When trigonal Ga$_4$TeSe$_2$S [P3m1] (12% unlike-species pairs, P3m1 ordering) is calculated with PBE+D3(BJ), the density is 4.913 g/cm^3, the average nearest-neighbor distance ⟨d$_{NN}$⟩ is 2.473 Å, the lattice parameter a is 3.816 Å and the lattice constant c is 31.97 Å. We ran PBE+D3(BJ) on MgCuO2 [P4/mmm] and found that its density is 4.966 g/cm^3, its average nearest-neighbor distance ⟨d$_{NN}$⟩ is 1.997 Å, its lattice parameter a is 3.756 Å, its lattice constant c is 2.840 Å and its mean bond length between the Cu site and its 4 nearest neighbours is 1.878 Å. When Ba2BiTaO6 [R-3] (+1.6% biaxial strain in the (10-10) plane) is calculated with PBEsol (remark: doubtful: the cells may differ in a second way, such as a distortion that only some of them made, so their differences needn't come from the stated change), the density is 7.984 g/cm^3, the average nearest-neighbor distance ⟨d$_{NN}$⟩ is 2.176 Å and the ε$_{zz}$ (z normal to the (10-10) plane) is -2.229 %. Measurements on CdS (hexagonal, P63mc) find a density of 4.824 g/cm³ (single crystal, 298 K). When hexagonal CdS [P6$_3$mc] is calculated with PBEsol, the density is 4.835 g/cm^3, the average nearest-neighbor distance ⟨d$_{NN}$⟩ is 2.525 Å, the lattice parameter a is 4.127 Å, the lattice constant c is 13.46 Å and the mean bond length between the Cd site and its 4 nearest neighbours is 2.526 Å. In experiments on SrTiO3 (Pm-3m), the density is 5.123 g/cm³ (298 K) and a = 3.91 Å (cubic perovskite). We ran PBEsol on cubic SrTiO$_3$ [Pm-3m] and found that its density is 5.167 g/cm^3, its average nearest-neighbor distance ⟨d$_{NN}$⟩ is 2.107 Å, its lattice parameter a is 3.892 Å and its mean bond length between the Ti site and its 6 nearest neighbours is 1.946 Å. When trigonal WC$_2$SiO$_8$ [P3] is calculated with rev-vdW-DF2, the density is 2.751 g/cm^3, the average nearest-neighbor distance ⟨d$_{NN}$⟩ is 1.471 Å, the lattice parameter a is 4.739 Å, the lattice constant c is 11.29 Å and the average distance from the C site to its first coordination shell is 1.565 Å. When rhombohedral CdPbSTe [R3m] is calculated with PBE, the density is 5.485 g/cm^3, the average nearest-neighbor distance ⟨d$_{NN}$⟩ is 2.722 Å, the lattice parameter a is 4.788 Å and the mean bond length between the Pb site and its 4 nearest neighbours is 2.924 Å. We ran PBE on LaTaO4 [P2/c] and found that its density is 7.586 g/cm^3, its average nearest-neighbor distance ⟨d$_{NN}$⟩ is 2.010 Å, its lattice parameter a is 5.333 Å, its unit cell dimension b is 5.766 Å, its lattice constant c is 5.502 Å and its β (conventional cell) is 96.64 °. When monoclinic Mg$_4$SSe$_3$ [Cm] (46% unlike-species pairs, Cm ordering) is calculated with PBEsol, the density is 3.018 g/cm^3, the average nearest-neighbor distance ⟨d$_{NN}$⟩ is 2.504 Å, the lattice parameter a is 13.38 Å, the unit cell dimension b is 8.341 Å, the lattice constant c is 9.844 Å and the β (conventional cell) is 132.8 °. We ran PBEsol on orthorhombic VMgAs [Fmm2] and found that its density is 4.970 g/cm^3, its average nearest-neighbor distance ⟨d$_{NN}$⟩ is 2.550 Å, its lattice parameter a is 4.434 Å, its unit cell dimension b is 13.40 Å, its lattice constant c is 10.13 Å and its average distance from the Mg site to its first coordination shell is 2.977 Å. When FeIr3Ni2Si3 [P3m1] is calculated with r2SCAN, the density is 11.17 g/cm^3, the average nearest-neighbor distance ⟨d$_{NN}$⟩ is 2.330 Å, the lattice parameter a is 3.863 Å, the lattice constant c is 9.592 Å and the mean bond length between the Fe site and its 8 nearest neighbours is 2.426 Å. We ran PBE on Ru$_5$Nb$_3$WTi [Pm, monoclinic] and found that its density is 10.84 g/cm^3, its average nearest-neighbor distance ⟨d$_{NN}$⟩ is 2.632 Å, its lattice parameter a is 6.906 Å, its unit cell dimension b is 3.043 Å, its lattice constant c is 7.442 Å and its β (conventional cell) is 96.01 °.